Compound; Symmetry; Functional; Energy of formation [eV per atom]
C4H7CuNO5; P21/c; r²SCAN+rVV10; -0.69
UFeGeN; P4/nmm; r2SCAN meta-GGA; -0.83
lanthanum orthotellurate; P321; r2SCAN meta-GGA; -2.71
K3Ce2ZrSe6; C2/m; r²SCAN+rVV10; -1.85
FeRh2B; Pnma; r2SCAN meta-GGA; -0.30
AlAsS3; C2/m; r²SCAN+rVV10; -0.62
La12Fe5C15; P-62m; r2SCAN meta-GGA; -0.26
Ag2HgO4; I41/a; r2SCAN meta-GGA; -0.17
KSrBP2O8; Cc; r2SCAN meta-GGA; -2.74
HfFeIrSn; F-43m; r2SCAN meta-GGA; -0.46
La6IrIn2; P-62m; r2SCAN meta-GGA; -0.54
Rb3NpO4; P2/c; r²SCAN+U; -2.39
VFe2Pd5; Pbam; r2SCAN meta-GGA; -0.20
HfTaP; Pnma; r2SCAN meta-GGA; -1.06
NbGa2; Pnma; r2SCAN meta-GGA; -0.38
Sr2GdNbO6; P21/c; r2SCAN meta-GGA; -3.34
Li4PtSiO6; C2; r2SCAN meta-GGA; -2.08
Li2YbGeOS3; Cm; r2SCAN meta-GGA; -1.59
LaTl5Po4; C2/m; r²SCAN+rVV10; -0.54
HfFe2Al5; I4/mmm; r2SCAN meta-GGA; -0.31
VCrAl; P3m1; r2SCAN meta-GGA; -0.17
Ir2TiSn; I4/mmm; r2SCAN meta-GGA; -0.65
La7Y2; P-31m; r2SCAN meta-GGA; 0.02
Mg17CuAl11; Cm; r2SCAN meta-GGA; -0.03
Ba2Zn4Ga3Si; P-4m2; r2SCAN meta-GGA; -0.34
BaAg3; R-3m; r2SCAN meta-GGA; -0.20
Li2CdSb; Fm-3m; r2SCAN meta-GGA; -0.44
Hg3PaTe2Cl6; P21/c; r²SCAN+rVV10; -1.30
Ca2Au2Bi; Cmmm; r²SCAN+rVV10; -0.84
Na3TlIn2Br6; C2/m; r²SCAN+rVV10; -1.26
Sc4PdZn3; P4/mmm; r2SCAN meta-GGA; -0.54
MgTiPd6; P4/mmm; r2SCAN meta-GGA; -0.58